Calculations on carbon on the oxygen site in orthorhombic Sr2GeO4 in Fddd, No. 70 with r²SCAN with HSE06 band edges (remark: further charges may be stable) yield an unpaired electron number in the q = +4 state of 0.00, an unpaired electron number in the q = +3 state of 1, an unpaired electron number in the q = +2 state of 0.00, an unpaired electron number in the q = +1 state of 1, an unpaired electron number in the q = 0 state of 2 and an unpaired electron number in the q = -1 state of 1.
Calculations on a vacant carbon site in triclinic C11H16Cl3N5Pd in P-1, No. 2 (2i Wyckoff site with reduced coordinates (0.05, 0.22, 0.07)) with r²SCAN+rVV10 with HSE06 band edges (remark: further charges may be stable) yield an unpaired electron number in the q = 0 state of 0.00, an unpaired electron number in the q = -1 state of 1 and an unpaired electron number in the q = -2 state of 0.00.
With r²SCAN with HSE06 band edges, we obtain for selenium on the phosphorus site in monoclinic RhSbP in P21/c, No. 14 (remark: further charges may be stable) an unpaired electron number in the q = +1 state of 0.00 and an unpaired electron number in the q = 0 state of 1.
Calculations on Se on S's site in Sr5SeS4 in C2/m (site 4i at 0.4 0 0.1) with r²SCAN+rVV10 with HSE06 band edges yield an unpaired electron number in the q = +1 state of 1 and an unpaired electron number in the q = 0 state of 0.00.
Calculations on chromium on the titanium site in monoclinic Sr2Ti3O8 in C2/m, No. 12 (Wyckoff site 4h, x = 0, y = 0.27, z = 0.5) with r²SCAN with HSE06 band edges yield an unpaired electron number in the q = +2 state of 0.00, an unpaired electron number in the q = +1 state of 1, an unpaired electron number in the q = 0 state of 2 and an unpaired electron number in the q = -1 state of 3.
With r²SCAN+rVV10 with HSE06 band edges, we obtain for europium on the tin site in 4H-SnS2 an unpaired electron number in the q = +1 state of 4, an unpaired electron number in the q = 0 state of 5 and an unpaired electron number in the q = -1 state of 6.
With r²SCAN with HSE06 band edges, we obtain for Sn on Bi's site in Bi2In4S9 in P-3c1 an unpaired electron number in the q = +1 state of 0.00, an unpaired electron number in the q = 0 state of 1 and an unpaired electron number in the q = -1 state of 0.00.
With r²SCAN with HSE06 band edges, we obtain for niobium on the tungsten site in orthorhombic ordered W0.5Mo0.5O3 in Amm2, No. 38 an unpaired electron number in the q = +2 state of 1, an unpaired electron number in the q = +1 state of 0.00 and an unpaired electron number in the q = -1 state of 0.00.